Computed values

compound & case & method & remark & average H–O ICOHP of added H bonded to 1 O [eV] & average H–O ICOBI of added H atoms coordinated to 1 O \\
\hline
fluorinated monoclinic HfO$_{2}$(001) with 7.6 bridging F/nm², after adsorption of 5.7 HF/nm² & simulation cell with a 1.05 nm² cross-section parallel to the surface & r²SCAN+rVV10 & a rebuilt layer, which a real surface needn't reach; from a provisional projection; the starting surface has a lower form & -9.19 & 0.74 \\
α-Al$_{2}$O$_{3}$(0001) (initially bare) at a coverage of 7.3 HF/nm² & simulation cell with a 1.37 nm² cross-section parallel to the surface & r²SCAN+rVV10 & a rebuilt layer, which a real surface needn't reach; from a provisional projection & -9.14 & 0.75 \\